| formula | functional | calculated energy by which the lowest direct gap exceeds the band gap with the DD-RSH-CAM functional [eV] |
|---|---|---|
| antifluorite Mg2Ge | DD-RSH-CAM with spin-orbit coupling | 1.32 |